Sn$_2$RhCa, (001) surface slab, ≈15-Å-thick layer / SCAN+rVV10 (remark: doubtful) / D(E) averaged from about 0.2 eV below to about 0.2 eV above E$_F$ 0.413 states/eV per atom
Sn$_3$Se$_4$, bismuth replacing tin (site 1 of 2) in a sheet, 1 in every 12 substituted / r2SCAN (remark: doubtful: the cells may differ in a second way, such as a distortion that only some of them made, so their differences needn't come from the stated change) / electron work function 5.20 eV
AlYGe in I4/mmm, tetragonal, lanthanum replacing yttrium, 1 in every 10 substituted / PBEsol / D(E) averaged from about 0.4 eV below to about 0.4 eV above E$_F$ 0.431 states/eV per atom
Pd$_2$Pt$_2$Ca$_2$P$_3$(100) surface in I$\bar{4}$m2, tetragonal, d$_{slab}$ = 8.2 Å / optB88-vdW (remark: doubtful: it includes the strain energy of another functional's geometry) / E$_{surf}$ 1.39 J/m^2
Cr$_2$CoSe$_4$(001) surface in C2/m, monoclinic, d$_{slab}$ = 16.3 Å / PBEsol / average nearest-neighbour interatomic distance 2.398 Å / vertical distance between the film's topmost and bottommost nuclei 15.51 Å / smallest interatomic separation 2.294 Å
GaPt$_5$As in P4/mmm, tetragonal, neutral hydrogen interstitial, 28-atom supercell / PBEsol / D(E) averaged from about 0.4 eV below to about 0.4 eV above E$_F$ 0.305 states/eV per atom
Ga$_4$In$_3$As$_2$Sb$_5$ in P1, triclinic, neutral arsenic vacancy (next to 3 Ga and 1 In), 28-atom host supercell, chemical potentials taken from the elemental phases / PBEsol / formation enthalpy 2.19 eV
Hf4ZrC2N3 in C2/m, (100) surface, 4.7 Å film / r2SCAN / electron work function 4.08 eV